1. gaseous TiF4(PMe3): PBE0-D3(BJ) Ti-F bond length (central atom to ligand) 1.770 Å, Ti-P bond length (central atom to ligand) 2.698 Å, intrinsic atomic orbital charge on the central Ti 1.69 e, QTAIM atomic charge q(Ti) at the central atom 2.45 e
2. borosilicate glass with an atomic ratio B:Si = 4:15 (modeled as Si$_{30}$B$_{8}$O$_{72}$), reaction B-O + HF → B-F + H-O of one molecule with one B-O bond, at a single typical bond 1.36 Å long, where the attacked boron has 3 B–O bonds and the leaving oxygen has 1 O–B and 1 O–Si bonds 143° apart: transition-state theory on r2SCAN+rVV10 (remark: not checked against measurements; the glass is a bond-switching model; may be several orders of magnitude too high; no tunnelling or back reaction) log10(k/s⁻¹) at 25 °C, with the molecule already next to the bond -4.8, log₁₀ of the pseudo-first-order rate constant per bond in s⁻¹, in equilibrium with gas at 1 bar and 25 °C -5.2